First-principles data

According to r²SCAN, Ti on Hf's site in HfO2 [Pca21] (in its lowest form at each charge) (remark: not checked against measurements) has a relaxation volume at charge -2, Fermi level at the top of the valence band of 3.6 Å3 and a trace of the relaxation volume tensor for q = -2, EF at the CBM of 0.0 Å3.

According to DD-RSH-CAM, H on O's site in rhombohedral LaAlO3 [R-3c] has a nearest-neighbour H–Al distance, charge state +1 of 2.01 Å and an off-center distance of the H dopant, charge state +1 of 0.01 Å.